First-principles data

[DFT (PBE)] LiFeAs, (100) film, about 8 Å thick, with Ag for the outermost Li: DOS within ~0.2 eV of E_F = 0.731 states/eV per atom, spin polarization around the Fermi energy = -32.22 %, maximum local spin moment = 2.155 μB